Calculated properties

compound	space group	case	theory	remark	result
rhombohedral In7P2As2Sb3	R3m, no. 160	-	HSE	-	calculated gap between filled and empty levels 0.000 eV
monoclinic MgMoF5	C2/c, no. 15	neutral magnesium on the molybdenum site, 28-atom cell	HSE	not the ground state	calculated gap between filled and empty levels 0.088 eV; net spin moment of the cell 8 μB; largest spin moment on one atom 1.964 μB
Pb4Sn2S3Se3	P1	In substituting for Sn (next to 2 S and 4 Se), 1 in 4	r²SCAN	-	calculated gap between filled and empty levels 0.000 eV
LiPVO4F	P-1	Mo substituting for V (site 1 of 2), 25% Mo	r2SCAN+D3(BJ)-ATM	-	calculated gap between filled and empty levels 0.624 eV
In3PAs2	Pm	Ga substituting for In (site 4 of 6), 1 in 12	TM	-	calculated gap between filled and empty levels 0.189 eV
HfTi2GeO8	Cm	Bi substituting for Ti (5-fold site), 1 in 6	DD-r2SCANH	-	calculated gap between filled and empty levels 1.923 eV; net spin moment of the cell 1 μB; largest spin moment on one atom 0.239 μB
pyrochlore In2Si2O7	-	cobalt dopant on a silicon site, 1 in 8	HSE	-	calculated gap between filled and empty levels 2.506 eV; net spin moment of the cell 1 μB; largest spin moment on one atom 1.083 μB
In2AlAs3	P63mc	Cd substituting for In (site 1 of 2), 1 in 16	HSEsol	-	calculated gap between filled and empty levels 0.000 eV
LaAuBi	P63/mmc	Ag substituting for Au, 1 in 12	r²SCAN	-	calculated gap between filled and empty levels 0.000 eV
orthorhombic CuSiO3	Pmma, no. 51	chromium dopant on a copper site, 1 in 6	rVV10	not the ground state	calculated gap between filled and empty levels 0.000 eV
trigonal TiSn4S7Se3	P3m1, no. 156	phosphorus dopant on a selenium site (site 1 of 3), 16.7% P	LDA	-	calculated gap between filled and empty levels 0.000 eV
BaPt	P63/mmc	Al substituting for Pt, 25% Al	GGA-PBEsol	-	calculated gap between filled and empty levels 0.000 eV
B20 RuGe	-	carbon dopant on a germanium site, 1 in 16	LDA	-	calculated gap between filled and empty levels 0.020 eV
LiNbO3-type ZnSnO3	-	scandium dopant on a tin site, 1 in 8	HSE	-	calculated gap between filled and empty levels 0.000 eV
c-BN	-	nickel dopant on a boron site, 1 in 27	HSE	-	calculated gap between filled and empty levels 2.268 eV; net spin moment of the cell 3 μB; largest spin moment on one atom 1.805 μB
monoclinic In6GaAs7	Cm, no. 8	aluminum dopant on an indium site (site 6 of 6), 1 in 18	LDA	-	calculated gap between filled and empty levels 0.000 eV
tetragonal In6PAs3Sb2	P-4m2, no. 115	cadmium dopant on an indium site (next to 4 As), 1 in 12	HSE	-	calculated gap between filled and empty levels 0.000 eV
orthorhombic Sc3In2AlN6	Pmm2, no. 25	titanium dopant on a scandium site (site 2 of 3), 1 in 12	GGA-PBEsol	-	calculated gap between filled and empty levels 0.000 eV
stannite Cu2CdSnS4	I-42m	Pd substituting for Sn, 1 in 4	r2SCAN+D3(BJ)	-	calculated gap between filled and empty levels 0.000 eV
elpasolite Cs2NaTbCl6	-	bromine dopant on a chlorine site, 1 in 18	HSEsol	-	calculated gap between filled and empty levels 5.922 eV; net spin moment of the cell 18 μB; largest spin moment on one atom 5.964 μB
orthorhombic AgC4N3	Ima2, no. 46	arsenic dopant on a carbon site (site 3 of 3), 1 in 32	DD-RSH-CAM	-	calculated gap between filled and empty levels 2.891 eV; net spin moment of the cell 1 μB; largest spin moment on one atom 0.623 μB
CaAg2O4	I41/a	Pd substituting for Ag, 1 in 8	AM05	-	calculated gap between filled and empty levels 0.070 eV
rhombohedral ordered In0.5Al0.5P0.5Sb0.5	R3m, no. 160	-	LDA	-	calculated gap between filled and empty levels 0.000 eV
Pb2Sn2S3Se	R-3m	Bi substituting for Pb, 1 in 8	LDA	-	calculated gap between filled and empty levels 0.000 eV
orthorhombic ordered Sc0.875Al0.125N	Pmmm, no. 47	phosphorus dopant on a nitrogen site (site 1 of 4), 1 in 16	LDA	-	calculated gap between filled and empty levels 0.000 eV
monoclinic ordered Cd0.5Zn0.5Se0.5Te0.5	Cc, no. 9	indium dopant on a zinc site, 1 in 8	HSE	-	calculated gap between filled and empty levels 0.000 eV
tetragonal InTe	I4/mcm, no. 140	scandium dopant on an indium site (4-fold site), 1 in 16	HSE	-	calculated gap between filled and empty levels 0.057 eV
zinc-blende HgSe	-	-	HSE	-	calculated gap between filled and empty levels 0.000 eV
LiAlSi	F-43m	As substituting for Si, 1 in 16	r²SCAN	-	calculated gap between filled and empty levels 0.000 eV
pyrite-type PbO2	Pa-3, no. 205	niobium dopant on a lead site, 1 in 16	GGA-PBEsol	-	calculated gap between filled and empty levels 0.000 eV
trigonal Bi2STeCl2	P3m1, no. 156	oxygen dopant on a chlorine site (site 1 of 2), 1 in 8	B3LYP	-	calculated gap between filled and empty levels 0.000 eV
trigonal ordered WS0.25Te1.75	P3m1, no. 156	neutral tellurium vacancy (site 7 of 7), 36-atom cell	r2SCAN+rVV10	-	calculated gap between filled and empty levels 0.030 eV